Crystal & Space group & Case & Functional & Remark & Result & experiment \\
\hline
Pb$_2$MoWO$_8$ & #82 & - & r2SCAN & - & lattice parameter a 5.475 Å; c-axis length 12.04 Å & - \\
CoNiAl$_2$ & #123 & - & r2SCAN & doubtful & compression modulus 174 GPa & - \\
BAlN$_2$(11-20) surface & #156 & 4.3 Å film & PBEsol & - & surface energy 1.57 J/m² & - \\
cadmoselite (CdSe) & - & (11-20) facet, 6.5 Å film & BLYP+D3(BJ) & - & theoretical lowest direct band-gap energy E$_{dir}$ 1.788 eV & bulk CdSe (hexagonal, P63mc): band gap 1.74 eV \\